Simulation summary

Ta, (001) film, about 10 Å thick, with Ti for the outermost Ta by PBE → N(E) within ~0.2 eV of E_F 1.387 states/eV per atom
tetragonal Ti₆InAlC₂ (space group P4/mmm, tetragonal), neutral Ti vacancy (VTi) (site 3 of 3), 30 atoms per supercell by r2SCAN (remark: doubtful: the average over energy may be far from the value at the Fermi level itself, and can even change the other way) → N(E) within ~0.4 eV of E_F 0.611 states/eV per atom
rhombohedral BiSb (space group R3m, rhombohedral), (112̄0) surface, thickness t = 11.1 Å by WC → ionization potential (IP) 4.40 eV
Fe4CoNi3 (space group Cmmm) by PBEsol (remark: doubtful) → N(E) within ~0.4 eV of E_F 1.070 states/eV per atom, near-E_F spin polarization -18.48 %
trigonal Ti₃CN₂ (space group P3̄m1, trigonal), (101̄0) surface, thickness t = 5.2 Å by r2SCAN → surface energy γ 3.22 J/m²
YSc2AlN4 (space group C2/m) by PBE (remark: without LO-TO splitting) → ω_max(Γ) 645 1/cm
CuPt-ordered InGaSb₂, (112̄0) surface, thickness t = 11.2 Å by LDA (remark: doubtful: it includes the strain energy of another functional's geometry) → surface energy γ 0.54 J/m²
In3GaAlSb5 (space group R3m) by PET-OMat-S (machine-learned potential) → K_0 39 GPa
wurtzite MgO, (101̄0) surface, thickness t = 5.7 Å by LDA (remark: doubtful: it includes the strain energy of another functional's geometry) → surface energy γ 1.45 J/m² [lab value: MgO (Fm-3m): surface energy = 1.2 J/m² (experimental)]
rhombohedral Pb₄S₃Se (space group R3̄m, rhombohedral), As incorporated on the S sublattice (AsS) (site 2 of 2), 1/12 substitution by revPBE (remark: doubtful: it includes the strain energy of another functional's geometry) → substitution energy E_sub 1.58 eV
monoclinic GeSnO₄ (space group P2₁/c, monoclinic) by HSE06@PBE → calculated VBM–CBM gap 2.47 eV
rhombohedral Mg₃Cd₅Se₂Te₆ (space group R3m, rhombohedral), neutral Mg-on-Cd antisite (MgCd) (site 2 of 5), 48-atom supercell, referenced to the pure elements by PBE (remark: doubtful: it includes the strain energy of another functional's geometry) → defect formation enthalpy ΔH_f -0.94 eV
Ti, (10-10) film, about 14 Å thick by PBE → cell length a 2.832 Å, cell length b 4.581 Å, mean distance to the closest neighbouring atom 2.663 Å, height difference Δz between the highest and lowest atoms 12.93 Å
TiWN (space group P3m1) by PET-MAD-S 1.6 (machine-learned potential) → elastic constant C44 66.16 GPa, Poisson's ratio (Voigt–Reuss–Hill average) 0.351, v_L (polycrystal) 5.868 km/s, v_t (polycrystal) 2.813 km/s, Debye temperature from elastic wave velocities 411.3 K
trigonal WMoN₂ (space group P3m1, trigonal) by LDA → cell length a 2.818 Å, c 11.32 Å
trigonal RuCo₂ (space group P3̄m1, trigonal), (0001) surface, thickness t = 6.2 Å by PBE (remark: doubtful) → magnetization M 0.97 μB/atom
orthorhombic TaNbO₅ (space group Pmm2, orthorhombic) by PBE → cell length a 3.859 Å, cell length b 7.453 Å, c 6.221 Å
monoclinic Si₅GeC₄ (space group Cm, monoclinic) by PET-OMAD-S (machine-learned potential) → Voigt–Reuss–Hill shear modulus 68.39 GPa, VRH Young's modulus 175.3 GPa, highest Γ-point phonon frequency of the simulation cell 934.0 1/cm
HfZrSi2O8 (space group Pm), neutral O vacancy (site 4 of 8), 24-atom cell, from the pure elements by PBE → defect formation enthalpy ΔH_f 5.58 eV
Si, (111) surface, film thickness: 12.6 Å, termination: H by HSE06@PBE → calculated VBM–CBM gap 1.57 eV [lab value: bulk Si (cubic, Fd-3m): band gap = 1.12 eV (298 K)]
Sc6FeSb2 (space group P-62m), Ge substituting for Sb, 1 in 6 by PBEsol → N(E) within ~0.4 eV of E_F 0.970 states/eV per atom
B11 TiCu, (100) surface, thickness t = 10.9 Å by PBEsol → calculated VBM–CBM gap 0.00 eV
ScAgP2S6 (space group P-31c), sheet, 1 layer by r2SCAN → CBM effective mass 6.37 m_0
TiAsI (space group P3m1), sheet, 2 layers by rev-vdW-DF2 → cleaving energy 0.45 J/m²